Simulation summary

* Sn3TaC (space group Pm-3m): r²SCAN+D3(BJ)+SOC formation energy 1.3 eV/atom